PBEsol run on CdSr2PSb (Cmc2_1) finished: formation enthalpy = -0.90 eV atom⁻¹
mBEEF run on RhKSe2 (R3m) finished: formation enthalpy = -0.82 eV atom⁻¹
SevenNet-0 (machine-learned potential) run on LiLa2AuO2Se2 (P-4m2) finished: formation enthalpy = -2.18 eV atom⁻¹
r²SCAN run on InHgCsCl6 (P312) finished: formation enthalpy = -1.42 eV atom⁻¹
r²SCAN run on Ni8Co2FeMn (Fmm2) finished: formation enthalpy = -0.06 eV atom⁻¹
RPA@r2SCAN run on MgCaSr2O4 (Cmmm) finished: formation enthalpy = -2.88 eV atom⁻¹
PET-MAD-S 1.6 (machine-learned potential) run on ZnCd4MgTe6 (P3m1) finished: formation enthalpy = -0.65 eV atom⁻¹
PET-OMAD-S (machine-learned potential) run on CdHg4Te5 (I-4) finished: formation enthalpy = -0.18 eV atom⁻¹